Formula  Case  Functional  Remark  d(Zn–O) between the attacked and leaving atoms [Å]  r(Zn_attacked–O_molecule) [Å]  Distance between the O of the molecule and the transferred H [Å]  O···H distance (leaving atom to transferred atom) [Å]
InGaZnO4 with an amorphous structure  reaction Zn-O + CH3OH → Zn-OCH3 + H-O of one molecule with one Zn-O bond, at one 2.01 Å bond picked as typical, with the attacked Zn bonded to 4 O, and the leaving O to 2 Zn and 2 In at angles of 107°, 118° and 127° to the bond, in the product  r2SCAN+rVV10  a learned potential made the glass; other bonds change too; the molecule falls apart with no barrier  3.46  2.22  3.12  0.98